Computed values

ordered Mo₂.₅W₀.₅FeS₄ in P1, #1 by DFT (r2SCAN) -> average distance d_avg from W to the 9 nearest atoms 2.553 angstrom